Computed values

crystal & symmetry & theory & result \\
\hline
ZnZrO3 & R-3 & PBEsol & G_VRH 38.61 GPa; Young's modulus (Voigt–Reuss–Hill average) 107.5 GPa; elastic constant C11 289.0 GPa; elastic constant C12 169.3 GPa; elastic constant C13 99.56 GPa \\
CaNiCN & P4/nmm & MACE-MPA-0 (machine-learned potential) & G_VRH 66.01 GPa; Young's modulus (Voigt–Reuss–Hill average) 169.0 GPa; elastic constant C11 179.3 GPa; elastic constant C12 120.6 GPa; elastic constant C13 84.85 GPa; elastic constant C33 212.6 GPa \\